Simulation summary

Q: What does DFT (r2SCAN) give for a neutral S interstitial in Sc4PSe2S (space group P2/m) (32-atom cell, from the pure elements)?
A: The formation energy is 2.18 eV.

Q: What does MACE-MPA-0 (machine-learned potential) give for neutral antisite N on the Ga sublattice in Sr2RuGaN (space group P4/mmm) (30-atom cell, chemical potentials of the pure elements)?
A: The formation energy is 1.59 eV.

Q: What does DFT (r2SCAN) give for neutral antisite Te on the Se sublattice (site 2 of 2) in Cd4Se3Te (space group P-4m2) (32-atom cell, chemical potentials of the pure elements)?
A: The formation energy is 0.47 eV.

Task: estimate the hybrid DFT (HSE06) result for a neutral Cu interstitial in YNiCuSi2 (space group I-4m2) (25-atom cell, from the pure elements) (remark: doubtful: it includes the strain energy of another functional's geometry).
Answer: formation energy 2.93 eV

Task: estimate the hybrid DFT (HSE06) result for a neutral Cu vacancy in NiCuSn2 (space group Pmma) (32-atom cell, from the pure elements) (remark: doubtful: it includes the strain energy of another functional's geometry).
Answer: formation energy 0.73 eV

Task: estimate the hybrid DFT (HSE06) result for neutral antisite As on the P sublattice (site 3 of 3) in In6P5As (space group C2) (36-atom cell, chemical potentials of the pure elements) (remark: doubtful: it includes the strain energy of another functional's geometry).
Answer: formation energy -0.03 eV

Task: estimate the hybrid DFT (HSE06) result for a neutral Al-on-Fe antisite (13-fold site) in Fe6Al2B (space group P-62m) (27-atom cell, from the pure elements) (remark: doubtful: it includes the strain energy of another functional's geometry).
Answer: formation energy 0.97 eV

Q: What does hybrid DFT (HSE06) give for neutral antisite Bi on the Au sublattice in Pd3AuBi2Sb6 (space group R-3) (48-atom cell, chemical potentials of the pure elements) (remark: doubtful: it includes the strain energy of another functional's geometry)?
A: The formation energy is 0.67 eV.

Task: estimate the DFT (r2SCAN) result for a neutral In vacancy defect in La3RhPt2In3 (space group P31m) (27-atom cell, chemical potentials of the pure elements).
Answer: formation energy 1.95 eV

Task: estimate the hybrid DFT (HSE06) result for a neutral B interstitial defect in Hf5In3 (space group Cmmm) (in the hafnium-rich limit, using a cell of 32 atoms) (remark: doubtful: it includes the strain energy of another functional's geometry).
Answer: formation energy -0.71 eV

Task: estimate the DFT (PBEsol) result for a neutral Al vacancy (9-fold site) in CoAl5 (space group I4/mcm) (24-atom cell, Al-rich).
Answer: formation energy 1.19 eV

Q: What does DFT (r2SCAN) give for a neutral Ga vacancy in GaSb (space group R-3m) (28-atom cell, Ga-rich)?
A: The formation energy is 1.96 eV.

Task: estimate the DFT (r2SCAN) result for neutral antisite Al on the Si sublattice in ScAl2Si (space group I-4m2) (36-atom cell, chemical potentials of the pure elements).
Answer: formation energy 0.04 eV

Task: estimate the DFT (PBEsol) result for a neutral Si vacancy defect (site 3 of 11) in GeSi15 (space group Amm2) (in the silicon-rich limit, using a cell of 32 atoms).
Answer: formation energy 3.33 eV

Q: What does DFT (r2SCAN) give for a neutral native C interstitial in YRhNiB2C (space group I-4m2) (30-atom cell, chemical potentials of the pure elements)?
A: The formation energy is 2.47 eV.

Task: estimate the DFT (PBEsol) result for a neutral In vacancy (site 2 of 3) in Ca2AgIn8 (space group P4/mmm) (33-atom cell, from the pure elements).
Answer: formation energy 0.96 eV

Q: What does r2SCAN+SOC give for a neutral Si-on-Au antisite (8-fold site) in CaAu6Si2 (space group P4/mmm) (36-atom cell, from the pure elements)?
A: The formation energy is 0.85 eV.

Task: estimate the DFT (r2SCAN) result for a neutral O vacancy defect in ZnN2O6 (space group Pa-3) (36-atom cell, chemical potentials of the pure elements).
Answer: formation energy 1.28 eV

Task: estimate the hybrid DFT (HSE06) result for a neutral Al vacancy defect in SrYAl4 (space group F-43m) (24-atom cell, chemical potentials of the pure elements) (remark: doubtful: it includes the strain energy of another functional's geometry).
Answer: formation energy 1.73 eV

Task: estimate the DFT (PBEsol) result for a neutral Ga vacancy defect (10-fold site) in BaIr2PdGa4 (space group R-3m) (32-atom cell, chemical potentials of the pure elements).
Answer: formation energy 1.56 eV

Q: What does hybrid DFT (HSE06) give for a neutral As-on-Mn antisite in RbMnAs (space group P4/nmm) (24-atom cell, from the pure elements) (remark: doubtful: it includes the strain energy of another functional's geometry)?
A: The formation energy is 1.89 eV.

Q: What does hybrid DFT (HSE06) give for a neutral Pd vacancy (next to 8 Pd and 4 Zn) in Pd8Zn2As (space group Immm) (33-atom cell, from the pure elements) (remark: doubtful: it includes the strain energy of another functional's geometry)?
A: The formation energy is 0.92 eV.

Q: What does DFT (PBEsol) give for neutral antisite In on the Ag sublattice in La3RhAg2In3 (space group P31m) (27-atom cell, chemical potentials of the pure elements)?
A: The formation energy is -0.25 eV.

Q: What does SOGGA give for neutral antisite S on the Te sublattice (next to 2 Ge and 1 Sn) in Sn2Ge2STe3 (space group Pm) (32-atom cell, chemical potentials of the pure elements) (remark: doubtful: it includes the strain energy of another functional's geometry)?
A: The formation energy is -0.10 eV.

Q: What does DFT (PBEsol) give for a neutral Bi vacancy defect in Ca2AgBiSe4 (space group P2/m) (32-atom cell, chemical potentials of the pure elements)?
A: The formation energy is 2.77 eV.

Q: What does DFT (r2SCAN) give for neutral antisite Ga on the Mn sublattice in MnIr4Ga3 (space group I4/mmm) (32-atom cell, chemical potentials of the pure elements)?
A: The formation energy is 0.37 eV.

Task: estimate the DFT (r2SCAN) result for a neutral La-on-Au antisite (4-fold site) in La2Au3ZnGa4 (space group P-4m2) (30-atom cell, from the pure elements).
Answer: formation energy 2.01 eV

Q: What does r2SCAN+D3(BJ) give for a neutral Sr vacancy (next to 3 Ca, 12 Rh and 1 Sr) in Sr3CaRh8 (space group Cm) (36-atom cell, from the pure elements) (remark: doubtful: it includes the strain energy of another functional's geometry)?
A: The formation energy is 3.42 eV.

Q: What does r2SCAN+rVV10 give for a neutral Te interstitial in Sc2TeSe (space group R-3m) (28-atom cell, from the pure elements) (remark: doubtful: it includes the strain energy of another functional's geometry)?
A: The formation energy is 3.62 eV.

Task: estimate the hybrid DFT (HSE06) result for a neutral Pt vacancy in RhPtCu2 (space group P4/mmm) (32-atom cell, from the pure elements) (remark: doubtful: it includes the strain energy of another functional's geometry).
Answer: formation energy 1.49 eV

Task: estimate the DFT (PBEsol) result for neutral antisite Ga on the Pt sublattice (next to 3 Ca, 2 Ga and 4 Sn) in Ca2Pt2GaSn3 (space group Cm) (32-atom cell, chemical potentials of the pure elements) (remark: doubtful).
Answer: formation energy 1.63 eV

Q: What does r2SCAN+D3(BJ) give for neutral antisite Sb on the Mg sublattice in KMg4Sb3 (space group P4/mmm) (32-atom cell, chemical potentials of the pure elements) (remark: doubtful)?
A: The formation energy is 2.18 eV.